| formula | case | functional | remark | result |
|---|---|---|---|---|
| otherwise H-covered diamond(001)-2×1 | reaction NH3(g) → NH2* + H* (dissociative adsorption) at the two atoms of one dimer (bare C and bare C), 1.01 nm² cell | HSE06-D3(BJ)//r²SCAN+rVV10 | not checked against measurements | adsorption energy prior to reaction, negative for binding -0.23 eV; energy of reaction, from isolated reactants to product -2.99 eV |
| bare α-Al2O3(0001) | reaction BCl3 → BCl2* + Cl* (dissociative adsorption), 1.37 nm² cell | r²SCAN+rVV10 | not checked against measurements | adsorption energy prior to reaction, negative for binding -2.08 eV |
| OH-terminated α-cristobalite SiO₂(101) with 4.9 OH nm⁻² as single silanols | reaction O-SiH2(NMe2)* + NH3 → O-SiH2(NH2)* + HNMe2 (co-reactant's ligand exchange; following O-H* + SiH2(NMe2)2 → O-SiH2(NMe2)* + HNMe2; the grafted Si is bonded to one O of the surface), 1.63 nm² cell | HSE06-D3(BJ)//r²SCAN+rVV10 with a ωB97M-V cluster correction | not checked against measurements | adsorption energy prior to reaction (negative values indicate binding) -0.59 eV; net energy change from isolated reactants to isolated products 0.13 eV; energy of reaction with all products still adsorbed, relative to the isolated reactants -0.30 eV; ΔE_des (gaseous product) 0.43 eV |
| Ge(111), with one H on each top Ge atom | etch step (*Ge)GeH2Cl + H(g) → *Ge• + GeH3Cl(g) (H• breaking the last Ge-Ge back bond), 1.25 nm² cell | HSE06-D3(BJ)//r²SCAN+rVV10 | not checked against measurements | pre-reaction adsorption energy, negative for a bound state -0.01 eV; energy of reaction between the separated reactants and the separated products -0.71 eV; energy of the adsorbed products relative to the separated reactants, before desorption -1.11 eV; E_des(product) 0.40 eV |
| Si0.5Ge0.5(100)-(2×1), with one F on each dimer atom | etch step (*Si)SiF3 + F2(g) → *SiF + SiF4(g) (F2 breaking the last Si-Si back bond; once the site has reacted with 2 F2), at a site where one Si atom starts bonded to F at 1.56, F at 1.59, F at 1.60, Si at 2.34 Å, 1.22 nm² cell | rev-vdW-DF2//r²SCAN+rVV10 | not checked against measurements; one random arrangement of the alloy | pre-reaction adsorption energy, negative for a bound state -0.14 eV |
| β-Si₃N₄(0001) with surface densities of 6.0 NH₂/nm² and 6.0 NH/nm² | etch step (*N)2(*NH)Si(NH2) + HI(g) → (*N)2(*NH)SiI + NH3(g) (HI replacing NH2), 1.50 nm² cell | ωB97M-V//r²SCAN+rVV10 | not checked against measurements; a proton is already shared or passed in the adsorbed state | pre-reaction adsorption energy, negative for a bound state -1.16 eV |
| fluorinated m-HfO₂(1̄11) with 18.3 F/nm² | ligand transfer F* + In(CH3)3 → CH3* + InF(CH3)2, which hands CH3 to a top Hf atom (originally bonded to 5 F and 3 O), 1.31 nm² cell | ωB97M-V//r²SCAN+rVV10 | not checked against measurements; the starting site has a lower form; the surface is metastable, as it has a lower form | pre-reaction adsorption energy, negative for a bound state -0.66 eV; energy of reaction between the separated reactants and the separated products 1.04 eV; energy of the adsorbed products relative to the separated reactants, before desorption -0.87 eV; E_des(product) 1.91 eV |
| α-AlF3(01-12) with one added AlF3 unit | ligand transfer F* + SOCl2 → Cl* + SOFCl, which hands Cl to the added Al atom (originally bonded to 5 F), 1.92 nm² cell | RPBE//r²SCAN+rVV10 | not checked against measurements | pre-reaction adsorption energy, negative for a bound state -0.33 eV; energy of reaction between the separated reactants and the separated products 0.61 eV; energy of the adsorbed products relative to the separated reactants, before desorption 0.25 eV; E_des(product) 0.36 eV; ΔE_rxn (separated reactants → separated products, lowest-energy surface configuration found) 0.32 eV |
| bare GaP(110) | reaction GaCl3(g) → GaCl2* + Cl* (dissociative adsorption; GaCl2 goes to the P atom and Cl to the Ga atom) at two bonded surface atoms (bare Ga and bare P), 1.25 nm² cell | rev-vdW-DF2//r²SCAN+rVV10 | not checked against measurements | adsorption energy prior to reaction (negative values indicate binding) -2.26 eV; reaction energy ΔEr with respect to the isolated reactants -1.70 eV |
| hydroxylated m-ZrO₂(1̄11) (4.5 bridging OH nm⁻²) | reaction O-Ti(NMe2)3* + H2O → O-Ti(NMe2)2(OH)* + HNMe2 (co-reactant's ligand exchange; following O-H* + Ti(NMe2)4 → O-Ti(NMe2)3* + HNMe2; the grafted Ti is bonded to two O of the surface), 1.33 nm² cell | r²SCAN+rVV10 | not checked against measurements | adsorption energy prior to reaction (negative values indicate binding) -1.20 eV; net energy change from isolated reactants to isolated products -0.59 eV; E(separated products) − E(separated reactants) at the best site found -0.86 eV; energy of reaction with all products still adsorbed, relative to the isolated reactants -0.50 eV |
| clean AlN (101̄0) | reaction NH3(g) → NH2* + H* (dissociative adsorption; NH2 goes to the Al atom and H to the N atom) at two top atoms that face each other across a trough (bare Al and bare N), 1.23 nm² cell | rev-vdW-DF2//r²SCAN+rVV10 | not checked against measurements | adsorption energy prior to reaction, negative for binding -1.82 eV; energy of reaction, from isolated reactants to product -1.93 eV |
| bare A face of GaAs(111) reconstructed with 2×2 periodicity | reaction PH3(g) → PH2* + H* (dissociative adsorption; PH2 goes to the Ga atom and H to the As atom) at two bonded surface atoms (bare Ga and bare As), 1.66 nm² cell | RPBE//r²SCAN+rVV10 | not checked against measurements | adsorption energy prior to reaction, negative for binding -0.05 eV; energy of reaction, from isolated reactants to product 0.20 eV |
| Si(100)-(2×1):H with one H per dimer atom | etch step (*Si)2(*SiH)SiH + I(g) → (*Si)2(*SiH)Si• + HI(g) (I• taking H), 1.18 nm² cell | RPBE//r²SCAN+rVV10 | not checked against measurements; the gas has taken charge in one state, which semilocal DFT tends to put too low; without the halogen atom's spin-orbit coupling | pre-reaction adsorption energy (negative = favorable) -0.08 eV |
| AlOF (amorphous) | ligand transfer F* + Zn(CH3)2 → CH3* + ZnF(CH3), which hands CH3 to a top Al atom (originally bonded to 4 F and 2 O), 1.39 nm² cell | ωB97M-V//r²SCAN+rVV10 | not checked against measurements; one site of one small amorphous model; the starting site has a lower form | pre-reaction adsorption energy, negative for a bound state -0.71 eV; energy of reaction between the separated reactants and the separated products 1.14 eV; energy of the adsorbed products relative to the separated reactants, before desorption -0.56 eV; E_des(product) 1.71 eV |
| clean mixed-dimer 2×4 reconstruction of InP(001) | reaction GeH4(g) → GeH3* + H* (dissociative adsorption; GeH3 goes to the In atom and H to the P atom) at the two atoms of one dimer (bare In and bare P), 2.77 nm² cell | RPBE//r²SCAN+rVV10 | not checked against measurements | adsorption energy prior to reaction (negative values indicate binding) 0.11 eV; reaction energy ΔEr with respect to the isolated reactants -0.54 eV |
| H-covered 3C-SiC(001)-2×1 | reaction NH2(g) + H* → NH3(g) (abstraction by a radical) at a surface Si atom, 1.52 nm² cell | rev-vdW-DF2//r²SCAN+rVV10 | not checked against measurements; an electron probably moves on adsorption; other bonds change too; the surface has already gained unpaired spins | adsorption energy prior to reaction, negative for binding -1.96 eV |
| otherwise H-covered Si(001)-2×1, with one P atom just under the site | reaction SiH2Cl2(g) → SiH2Cl* + Cl* (dissociative adsorption) at the two atoms of one dimer (bare Si and bare Si), 2.36 nm² cell | RPBE//r²SCAN+rVV10 | not checked against measurements | adsorption energy prior to reaction, negative for binding 0.29 eV |
| hydroxylated rutile SnO2(110), with 4.7 terminal OH and 4.7 bridging OH per nm² | reaction OH* + AcOH → OAc* + H2O (surface group's replacement), 1.29 nm² cell | ωB97M-V//r²SCAN+rVV10 | not checked against measurements; sensitive to the slab's thickness | adsorption energy prior to reaction, negative for binding -0.71 eV; E(separated products) − E(separated reactants) -0.28 eV; E(adsorbed products) − E(separated reactants), before desorption -0.44 eV; energy required to desorb the gaseous product 0.16 eV |
| clean ZrN(100) | etch step CHF3(g) → CHF2 (on 2 Zr) + F (on 1 Zr) (CHF3 breaking its C-F bond), 1.36 nm² cell | r²SCAN+rVV10 | not checked against measurements; its electronic state is in doubt | pre-reaction adsorption energy, negative for a bound state -0.49 eV; reaction energy referenced to the separated reactants -3.38 eV |
| MgF2(110) | ligand transfer F* + HCOOH → HCOO* + HF, which hands HCOO to a top Mg atom (originally bonded to 5 F), 1.58 nm² cell | rev-vdW-DF2//r²SCAN+rVV10 | not checked against measurements | pre-reaction adsorption energy, negative for a bound state -1.40 eV; energy of reaction between the separated reactants and the separated products -0.28 eV; energy of the adsorbed products relative to the separated reactants, before desorption -1.41 eV; E_des(product) 1.13 eV |
| otherwise clean AlAs(110) | reaction AsH3(g) + Cl* → AsH2* + HCl(g) (exchange with a surface group; the molecule's H atom bonds to the surface group's Cl atom, and the rest of the molecule stays on the surface) at a surface Al atom, a neighbouring As bears H, 1.36 nm² cell | rev-vdW-DF2//r²SCAN+rVV10 | not checked against measurements | adsorption energy prior to reaction (negative values indicate binding) -0.88 eV; net energy change from isolated reactants to isolated products 1.26 eV; energy of reaction with all products still adsorbed, relative to the isolated reactants 0.78 eV; ΔE_des (gaseous product) 0.48 eV |
| fluorinated (101̄0)-oriented wurtzite ZnO, fluorine areal density 11.9×10¹⁴ cm⁻² | ligand transfer F* + ZrCl4 → Cl* + ZrFCl3, which hands Cl to a top Zn atom (originally bonded to 4 F and 1 O), 1.34 nm² cell | ωB97M-V//r²SCAN+rVV10 | not checked against measurements; other bonds change too; the surface is metastable, as it has a lower form | pre-reaction adsorption energy, negative for a bound state -2.36 eV |
| hydroxylated bixbyite In₂O₃(111) surface with a bridging OH density of 3.4 nm⁻² | reaction OH* + NH3 → NH2* + H2O (surface group's replacement), 1.78 nm² cell | r²SCAN+rVV10 | not checked against measurements | adsorption energy prior to reaction, negative for binding -1.12 eV; E(separated products) − E(separated reactants) 0.31 eV; E(adsorbed products) − E(separated reactants), before desorption -0.49 eV; energy required to desorb the gaseous product 0.81 eV |
| six-coordinated surface site of ScF₃(100) | ligand transfer F* + BCl3 → Cl* + BFCl2, which hands Cl to a top Sc atom (originally bonded to 6 F), 1.62 nm² cell | RPBE//r²SCAN+rVV10 | not checked against measurements | pre-reaction adsorption energy, negative for a bound state 0.03 eV; energy of reaction between the separated reactants and the separated products -0.22 eV; energy of the adsorbed products relative to the separated reactants, before desorption -0.50 eV; E_des(product) 0.28 eV |
| GaF3(01-12) at its sixfold site | ligand transfer F* + Hacac → acac* + HF, which hands acac to a top Ga atom (originally bonded to 6 F), 2.01 nm² cell | r²SCAN+rVV10 | not checked against measurements | pre-reaction adsorption energy, negative for a bound state -2.27 eV; energy of reaction between the separated reactants and the separated products -1.23 eV |
| clean GaAs (110) | reaction PH3(g) → PH2* + H* (dissociative adsorption; PH2 goes to the Al atom and H to the As atom) at two bonded surface atoms (bare Al and bare As), 1.35 nm² cell | RPBE//r²SCAN+rVV10 | not checked against measurements | adsorption energy prior to reaction, negative for binding -0.40 eV; energy of reaction, from isolated reactants to product -0.17 eV |
| H-terminated GaN(0001) | reaction SiH2Cl2(g) + H* → SiH2Cl* + HCl(g) (exchange with a surface group; the molecule's Cl atom bonds to the surface group's H atom, and the rest of the molecule stays on the surface) at a surface Ga atom, H on three top atoms in four, 1.05 nm² cell | r²SCAN+rVV10 | not checked against measurements | adsorption energy prior to reaction, negative for binding -0.71 eV; E(separated products) − E(separated reactants) 0.73 eV; E(adsorbed products) − E(separated reactants), before desorption -0.16 eV; energy required to desorb the gaseous product 0.90 eV |
| LiF(100) | ligand transfer F* + Zn(acac)2 → acac* + ZnF(acac), which hands acac to a top Li atom (originally bonded to 5 F), 1.18 nm² cell | RPBE//r²SCAN+rVV10 | not checked against measurements; crowded by its periodic images | pre-reaction adsorption energy, negative for a bound state 0.88 eV |
| amorphous InGaZnO4 with 6.9 OH per nm² | reaction O-H* + Zr(NEtMe)4 → O-Zr(NEtMe)3* + HNEtMe (first ligand exchange), 1.16 nm² cell | HSE06-D3(BJ)//r²SCAN+rVV10 | not checked against measurements; crowded by its periodic images; one patch of a glass that a learned potential made | adsorption energy prior to reaction (negative values indicate binding) -2.39 eV |
| bare (0001) surface of hexagonal La₂O₃ | ligand transfer O* + SOCl2 → O-SOCl* + Cl*, which hands Cl to a top La atom (originally bonded to 6 O), 1.20 nm² cell | HSE06-D3(BJ)//r²SCAN+rVV10 | not checked against measurements | pre-reaction adsorption energy, negative for a bound state -1.18 eV; reaction energy referenced to the separated reactants -2.82 eV |
| β-ZrF₄(100) plus one ZrF₄ formula unit | ligand transfer F* + SnCl4 → Cl* + SnFCl3, which hands Cl to the added Zr atom (originally bonded to 6 F), 1.54 nm² cell | r²SCAN+rVV10 | not checked against measurements | pre-reaction adsorption energy, negative for a bound state -0.94 eV; energy of reaction between the separated reactants and the separated products 0.60 eV; energy of the adsorbed products relative to the separated reactants, before desorption -0.64 eV; E_des(product) 1.23 eV |
| clean α-MoO₃(010) surface | ligand transfer O* + PF5 → O-PF4* + F*, which hands F to a top Mo atom (originally bonded to 6 O), 1.29 nm² cell | ωB97M-V//r²SCAN+rVV10 | not checked against measurements; the slab may be too thin | pre-reaction adsorption energy, negative for a bound state -0.29 eV |